Calculated properties

With LAK on r2SCAN geometries, we obtain for a Zn atom (bonded to 4 O; 2.41 Å from the defect) at interstitial H (charge +1; as a hydroxyl; nearest metals Zn at 2.4 Å, In at 2.6 Å, In at 2.7 Å, Zn at 2.9 Å and Zn at 3.0 Å) in amorphous phase of InGaZnO4 (3 K/ps quench) (remark: such values missed their lab check; a learned potential made the glass) a ⁶⁷Zn quadrupole coupling C_Q (eQV_zz/h) of 14.9 MHz.